## orthorhombic Ba3Ge2Mg (Ibam), evaluated at temperature T = 300 K
DFT (r2SCAN) results
frequency below which heat is carried (50%): 26 cm-1
frequency below which heat is carried (90%): 71 cm-1

## CuCo3Sn2S8 (Imm2), at 300 K
DFT (r2SCAN) results
frequency below which heat is carried (50%): 46 cm-1
frequency below which heat is carried (90%): 99 cm-1

## NaBN2H6 (P21/c)
DFT (r2SCAN) results
highest polar longitudinal frequency: 3490 cm-1

## trigonal O9Pb3TiZr2 (P3m1)
DFT (r2SCAN) results
strongest infrared line: 205 cm-1
strongest infrared line's intensity: 6168 km/mol
total infrared intensity: 23193 km/mol
highest polar longitudinal frequency: 794 cm-1